First-principles data

Calculations on Zn substituting for Mg in CaMg2Pd9 [P4/mmm] (1 in 4) with DFT (r2SCAN) yield a density of states N(E) averaged over approximately E_F ± 0.4 eV of 0.782 states/eV per atom. With HSEsol, we obtain for rhombohedral Y4Pd12PS15 [#155] a density of states N(E) averaged over approximately E_F ± 0.4 eV of 0.235 states/eV per atom.